Computed values

Formula, Case, Theory, Remark, Result
W_Si at the coincidence-site interface between C54 TiSi2(001) and 3C-SiC(111) terminated by Si, "one solute atom per 0.59 nm², matched at 3:7 surface cells, rotated by 10.7°, SiC strained by 1.6% and 1%, with a the shortest axis and c the longest", r²SCAN, "not checked against measurements; an idealized interface, with no sites tried inside the SiC; includes a transfer of charge that parted faces wouldn't have", free-surface segregation energy from a substitutional site in bulk TiSi2 (negative if bound) (solute on the SiC fracture surface) 0.89 eV
Mn substituting for Ti at the coincidence interface of C54 TiSi2(001) with Ti-terminated TiN(111), "one solute atom per 1.38 nm², matched at 7:19 surface cells, rotated by 4.2°, TiN strained by -3.1% and -3.6%, with a the shortest axis and c the longest", r²SCAN, "not checked against measurements; an idealized interface, with no sites tried inside the TiN; the host has moments that may be an artifact; the interface was relaxed in a higher electronic state; the conductor would break within itself first", free-surface segregation energy from a substitutional site in bulk TiSi2 (negative if bound) (solute on the TiN fracture surface) 0.21 eV